Calculations on SiH3SiH2 adsorbed on Rh(111) precovered with 4.0 Cl per nm² (1.01 nm² cell) with rev-vdW-DF2 (remark: a bond is so stretched that an adsorbate may be little more than its pieces; an adsorbed state may be short-lived) yield a shortest bond from adsorbate Si to surface Rh of 2.28 Å, a shortest bond from adsorbate H to surface Rh of 1.62 Å, a longest Si-H bond length within the adsorbate of 1.78 Å and a Si-Si bond length within the adsorbate of 2.92 Å. With rev-vdW-DF2, we obtain for SiH<sub>2</sub>I on Si-terminated MnP-type RhSi(011), axes b < a < c a shortest bond from adsorbate Si to surface Rh of 2.31 Å, a shortest bond from adsorbate H to surface Rh of 1.88 Å, a shortest bond from adsorbate I to surface Si of 2.77 Å, a longest Si-H bond length within the adsorbate of 1.61 Å and a Si-I bond length within the adsorbate of 2.64 Å.